Simulation summary

Al0.64Si0.36O1.68 glass by r2SCAN+rVV10 (remark: a learned potential made the glass; this method failed its lab check; its conductivities tend to be low) => AF thermal conductivity at 600 K 1.41 W/mK